Simulation summary

CoCuAl2 (P4/mmm); DFT (PBE); density of states within about 0.2 eV of the Fermi level 0.385 states/eV per atom; mean Fermi velocity 5.485 10⁵ m/s; spin polarisation near the Fermi level 2.01 %; largest spin moment on one atom 0.467 μB
GaAlP2 (Cm), Sn substituting for P (site 1 of 6), 16.7% Sn; DFT (PBE); lattice constant a 20.99 Å; lattice constant b 3.832 Å; lattice constant c 6.606 Å; mean distance from the doped site to its 4 nearest neighbours 2.678 Å; change in volume per atom 6.125 %